{"formula": "zinc-blende SiC", "case": "Cd atom occupying a C lattice site, defect charge +1, spin magnetic moment 3 μB", "xc": "DFT (r2SCAN)", "Cd off-centering distance d_off [Å]": 0.00}